Computed values

At the PBE+D3(BJ) level, RbNaLi2Se4 (P-6m2, #187) (superlattice period 3 + 3) shows a hole effective mass m_h* harmonically averaged over directions of 0.999 mₑ.

At the PBEsol level, AlInGa2N2As2 (Pmm2) (1 + 1 superlattice) shows an enthalpy of formation of -0.2 eV per atom.

At the LDA level, ordered Ba0.5Sr0.5Cl2 (Pmmn, #59) (superlattice period 2 + 2) (remark: doubtful) shows a hole effective mass m_h* harmonically averaged over directions of 1.035 mₑ.

According to MACE-MPA-0 (machine-learned potential), Th2P2SeS (P21/m, #11) (superlattice period 2 + 2) has an enthalpy of formation of -1.5 eV per atom.